Computed values

Q: What does r²SCAN give for Sn<sub>2</sub>In<sub>2</sub>Ag<sub>3</sub> (C2/m, monoclinic)?
A: The spectral width of the hyperbolic regime is 0.00 eV and the average interband contribution to Im(ε) in the 800–2500 nm range is 61.